An In atom (bonded to 5 O; 3.59 Å from the defect) at interstitial H (charge -1; as a hydroxyl; nearest metals Zn at 2.3 Å, Zn at 2.6 Å, In at 2.9 Å, In at 3.0 Å and In at 3.3 Å) in low-density a-InGaZnO4 (ρ = 5.24 g/cm³) was studied in LAK on r2SCAN geometries (remark: such values missed their lab check, which had only other elements; a learned potential made the glass; metals trap two of the electrons, and in HSE06 such forms are almost never as stable as charge +1), where its ¹¹⁵In quadrupolar coupling constant C_Q equals -267 MHz.
An In atom (bonded to 5 O; 3.33 Å from the defect) at interstitial H (charge -1; as H on metal; nearest metals In at 1.9 Å, In at 2.0 Å, Ga at 3.2 Å, Ga at 3.3 Å and In at 3.3 Å) in amorphous In-Ga-Zn oxide (In:Ga:Zn = 2:1:1) was studied in HSE06 on r2SCAN geometries (remark: such values missed their lab check, which had only other elements; a learned potential made the glass; usually not the lowest form at this charge), where its ¹¹⁵In quadrupolar coupling constant C_Q equals -76 MHz.
Within r2SCAN, an In atom (bonded to 6 O; 3.87 Å from the defect) at an O vacancy (charge +2; the missing O was bonded to 1 In and 2 Ga; nearest metals Ga at 2.1 Å, In at 2.4 Å, Ga at 2.5 Å, Ga at 3.2 Å and Ga at 3.4 Å) in amorphous 1:2:1 indium-gallium-zinc oxide (remark: such values missed their lab check, which had only other elements; a learned potential made the glass) is found to have a ¹¹⁵In quadrupolar coupling constant C_Q of -316 MHz and a quadrupolar asymmetry parameter ηQ of 0.13.
An In atom (bonded to 5 O at 2.03 to 2.25 Å) in amorphous oxide of In and Ga in the atomic ratio 3:1 (defect-free, quenched sample 3) was studied in HSE06 on r2SCAN geometries (remark: such values missed their lab check, which had only other elements; a learned potential made the glass), where its ¹¹⁵In quadrupolar coupling constant C_Q equals 401 MHz.
An In atom (bonded to 5 O at 2.04 to 2.43 Å) in amorphous 2:2:1 indium-gallium-zinc oxide (defect-free, quenched sample 5) was studied in r2SCAN with semicore states (remark: such values missed their lab check, which had only other elements; a learned potential made the glass; the sign means little, as η is near 1), where its ¹¹⁵In quadrupolar coupling constant C_Q equals 265 MHz.
An In atom (bonded to 5 O; 2.87 Å from the defect) at an O vacancy holding one H (charge +1; as H on metal; the missing O was bonded to 4 Zn; nearest metals Zn at 2.1 Å, Zn at 2.3 Å, Zn at 2.4 Å, Zn at 2.6 Å and Zn at 3.3 Å) in amorphous 1:1:4 indium-gallium-zinc oxide was studied in r2SCAN (remark: such values missed their lab check, which had only other elements; a learned potential made the glass; includes a lasting rearrangement of the glass), where its ¹¹⁵In quadrupolar coupling constant C_Q equals -212 MHz and its quadrupolar asymmetry parameter ηQ equals 0.24.
Within LAK on r2SCAN geometries, an In atom (bonded to 6 O at 2.13 to 2.38 Å) in amorphous 3:2:1 indium-gallium-zinc oxide (defect-free, quenched sample 2) (remark: such values missed their lab check, which had only other elements; a learned potential made the glass) is found to have a ¹¹⁵In quadrupolar coupling constant C_Q of 157 MHz.
Within LAK on r2SCAN geometries, an In atom (bonded to 5 O; 2.09 Å from the defect) at an O vacancy holding one H (charge +1; as H on metal; the missing O was bonded to 1 In and 3 Zn; nearest metals Zn at 1.7 Å, In at 2.1 Å, Zn at 2.2 Å, Zn at 2.5 Å and Zn at 3.1 Å) in amorphous oxide of In and Zn in the atomic ratio 1:3 (remark: such values missed their lab check, which had only other elements; a learned potential made the glass) is found to have a ¹¹⁵In quadrupolar coupling constant C_Q of 111 MHz.
An In atom (bonded to 5 O at 2.06 to 2.29 Å) in amorphous In-Ga-Zn oxide (In:Ga:Zn = 1:1:2) (defect-free, quenched sample 3) was studied in LAK on r2SCAN geometries (remark: such values missed their lab check, which had only other elements; a learned potential made the glass), where its ¹¹⁵In quadrupolar coupling constant C_Q equals -294 MHz.
An In atom (bonded to 5 O; 2.66 Å from the defect) at an O vacancy (charge 0; the missing O was bonded to 4 In; nearest metals In at 2.0 Å, In at 2.0 Å, In at 2.4 Å, In at 2.7 Å and In at 4.0 Å) in a-In2O3 was studied in r2SCAN (remark: such values missed their lab check, which had only other elements; a learned potential made the glass; it may ionize in a larger cell; the sign means little, as η is near 1), where its ¹¹⁵In quadrupolar coupling constant C_Q equals -194 MHz and its quadrupolar asymmetry parameter ηQ equals 0.91.
An In atom (with a share of the trapped electrons; neighbours O at 2.10, 2.23 and 2.26 Å; nearest metal Zn at 2.55 Å; 2.17 Å from the defect) at an O vacancy holding one H (charge -1; as H on metal; the missing O was bonded to 2 In, 1 Ga and 1 Zn; nearest metals Ga at 2.0 Å, In at 2.2 Å, In at 2.2 Å, Zn at 2.3 Å and In at 3.4 Å) in amorphous 5:1:3 indium-gallium-zinc oxide was studied in HSE06 on r2SCAN geometries (remark: such values missed their lab check, which had only other elements; a learned potential made the glass; it may ionize in a larger cell; metals trap two of the electrons, and in HSE06 such forms are almost never as stable as charge +1), where its ¹¹⁵In quadrupolar coupling constant C_Q equals -443 MHz and its quadrupolar asymmetry parameter ηQ equals 0.41.
Within HSE06 on r2SCAN geometries, an In atom (bonded to 5 O; 3.62 Å from the defect) at an O vacancy holding one H (charge +1; as H on metal; the missing O was bonded to 3 In; nearest metals In at 2.0 Å, In at 2.1 Å, In at 2.8 Å, In at 3.3 Å and In at 3.7 Å) in amorphous oxide of In and Zn in the atomic ratio 2:1 (remark: such values missed their lab check, which had only other elements; a learned potential made the glass) is found to have a ¹¹⁵In quadrupolar coupling constant C_Q of 263 MHz.
Within LAK on r2SCAN geometries, an In atom (bonded to 4 O; to 5 O without the defect; 3.89 Å from the defect) at an O vacancy (charge +2; the missing O was bonded to 1 In, 1 Ga and 2 Zn; nearest metals Zn at 2.1 Å, In at 2.5 Å, Ga at 2.6 Å, Zn at 2.7 Å and Zn at 3.5 Å) in amorphous 4:2:3 indium-gallium-zinc oxide (remark: such values missed their lab check, which had only other elements; a learned potential made the glass; includes a lasting rearrangement of the glass) is found to have a ¹¹⁵In quadrupolar coupling constant C_Q of 258 MHz.
An In atom (bonded to 5 O; 2.45 Å from the defect) at interstitial H (charge -1; as a hydroxyl; nearest metals In at 2.4 Å, In at 2.4 Å, In at 2.5 Å, In at 2.9 Å and Ga at 3.0 Å) in amorphous In-Ga-Zn oxide (In:Ga:Zn = 4:1:1) was studied in HSE06 on r2SCAN geometries (remark: such values missed their lab check, which had only other elements; a learned potential made the glass; metals trap two of the electrons, and in HSE06 such forms are almost never as stable as charge +1; includes a lasting rearrangement of the glass), where its ¹¹⁵In quadrupolar coupling constant C_Q equals 272 MHz.
An In atom (bonded to 5 O; 3.27 Å from the defect) at interstitial H (charge -1; as H on metal; nearest metals Zn at 1.6 Å, In at 2.0 Å, Zn at 3.0 Å, Ga at 3.1 Å and Zn at 3.2 Å) in amorphous 5:1:6 indium-gallium-zinc oxide was studied in HSE06 on r2SCAN geometries (remark: such values missed their lab check, which had only other elements; a learned potential made the glass; usually not the lowest form at this charge), where its ¹¹⁵In quadrupolar coupling constant C_Q equals 367 MHz.
An In atom (bonded to 6 O; 2.81 Å from the defect) at interstitial H (charge +1; as a hydroxyl; nearest metals In at 2.6 Å, In at 2.7 Å, In at 2.8 Å, Ga at 3.0 Å and In at 3.2 Å) in amorphous 10:1:1 indium-gallium-zinc oxide was studied in LAK on r2SCAN geometries (remark: such values missed their lab check, which had only other elements; a learned potential made the glass), where its ¹¹⁵In quadrupolar coupling constant C_Q equals -133 MHz.